Calculated properties

According to HSE (33% exact exchange) defect energies in mass action, GaSb grown at 550 °C with anion share 0, incorporating 12% AlSb and 10^18.85 zinc atoms per cm³ has a base-10 logarithm of the hole concentration per cm³ of 18.85, a log10 of the compensating charge density in cm⁻³ of 12.68, a log10 of the solubility limit in cm⁻³ of 19.73 and a dopant supersaturation of -0.318 eV.
According to r2SCAN+rVV10, Be4GaAsTe4 (R3m, rhombohedral) has a mean atomic volume of 22.4 Å³ per atom.
At the DFT code (r2SCAN) level, silicon-doped BP with a dopant concentration of 10^16.7 cm⁻³, annealed at 600 °C after growth at 825 °C, an anion share of 0 and a hydrogen partial pressure of 10^0 bar (remark: in holes, at the solubility limit) shows a log10 of the doping limit per cubic centimeter of 18.56.
According to DFT-r2SCAN, orthorhombic perovskite NaPaO3 has a ΔE_f of -3.31 eV atom⁻¹.
At the VASP (PBEsol with hybrid band edges) level, GaAs grown at 900 °C with anion share 0.42, incorporating 35% AlAs and 10^17.55 magnesium atoms per cm³ shows a base-10 logarithm of the hole concentration per cm³ of 17.49, an acceptor binding energy of 0.0334 eV, a log10 of the compensating charge density in cm⁻³ of 14.01 and a dopant supersaturation of -0.503 eV.
According to DFT-PBE, Ni2ZrAl (Fm-3m, cubic) has a mean atomic volume of 14.4 Å³ per atom.
At the band alignment (HSE06, as a correction to r2SCAN+rVV10) level, the (112) surface of YLF (YLF) (against: GaAs) shows an electron injection barrier from GaAs at the most stable face (HSE06) of 3.65 eV, a HSE06 valence band offset (hole barrier) from GaAs at the most stable surface of 5.31 eV and a HSE06 limiting barrier height for carriers from GaAs of 3.65 eV.
According to derived from our DFT code (HSE06), and from the study of self-trapping (r2SCAN+rVV10, with the carrier's self-interaction removed), Cs3ScBr6 (C2/c, monoclinic) has a calculated energy gap minus the level depth of the self-trapped hole polaron of 2.49 eV.
According to DFT-HSE06, BaCdO2 (Pnma, orthorhombic) has a calculated VBM–CBM gap of 2.28 eV.
At the r2SCAN+rVV10 level, BaCuP (P63/mmc, hexagonal) shows a calculated VBM–CBM gap of 0.00 eV.
At the DFT-r2SCAN level, Cs2Mg2(SO4)3 (P63) shows a density ρ of 3.67 g/cc, an energy above the lowest-energy combination of other phases of 42 meV/atom and a cohesive energy of 4.56 eV atom⁻¹.
At the rev-vdW-DF2 level, Cs2PtTe2 (Immm, orthorhombic) shows a ΔE_f of -0.84 eV atom⁻¹.
According to DFT-r2SCAN, PdHf2S6 (P-3m1, trigonal) has a density ρ of 5.41 g/cc, an energy above the lowest-energy combination of other phases of 43 meV/atom and a cohesive energy of 5.11 eV atom⁻¹.
According to DFT-PBEsol, AlGa3Sb4 strained by +2.1% and capped with GaSb, cation layer first has a strain magnitude in the barrier of 2.29 %.
At the r2SCAN+rVV10 level, K3Cd2F7 (Cmc21, orthorhombic) shows a mean atomic volume of 16.9 Å³ per atom.
According to DFT-PBE, the (010) surface of Ba2Pt (Pnnm, orthorhombic) has a work function φ of 2.15 eV.